Compound & Symmetry & System & Functional & Remark & Ratio of step energies (this one's per length to that of the B step (close-packed, with a triangular microfacet)) & Step formation energy per length (extrapolated to an isolated step from terraces 5.8 to 12.4 Å wide) [meV/Å] \\
\hline
Cu & Fm-3m & A step (close-packed, with a square microfacet) on the (111) surface, unreconstructed, one layer high & r²SCAN+rVV10 on rescaled PBEsol geometries & this method missed its lab check & 1.06 & 129.6 \\